Calculated properties

Q: What does GGA-PBEsol give for MgPd2Ga in Cmcm, No. 63?
A: The mean density of states in a window of roughly ±0.2 eV centred on E_F is 0.385 states/eV per atom, the Voigt–Reuss–Hill shear modulus is 35.46 GPa, the VRH Young's modulus is 97.71 GPa, the Poisson's ratio (Hill) is 0.378, the longitudinal wave velocity of the polycrystalline aggregate is 4.576 km/s and the speed of sound (shear waves, polycrystal) is 2.027 km/s.

Task: estimate the BEEF-vdW result for YVIr2Al in I-4m2, No. 119.
Answer: mean density of states in a window of roughly ±0.2 eV centred on E_F 1.156 states/eV per atom

Q: What does GGA-PBEsol give for AgIn2 in P4/mmm, No. 123?
A: The mean density of states in a window of roughly ±0.2 eV centred on E_F is 0.326 states/eV per atom, the Drude ħω_p (rms average over x, y and z) is 7.354 eV, the unscreened plasma energy in the basal plane is 7.631 eV, the c-axis Drude plasma frequency is 6.766 eV, the ⟨ρλ⟩ (orientational average) is 11.44 10⁻¹⁶ Ω m² and the ρλ figure of merit for basal-plane transport is 11.00 10⁻¹⁶ Ω m².

Task: estimate the GGA-PBEsol result for BaPtZn in P6_3/mmc, No. 194 (+2% uniaxial strain along [11-20], other dimensions held).
Answer: mean density of states in a window of roughly ±0.2 eV centred on E_F 0.450 states/eV per atom, strain energy 2.962 meV/atom and σ (uniaxial, tension positive) 1.912 GPa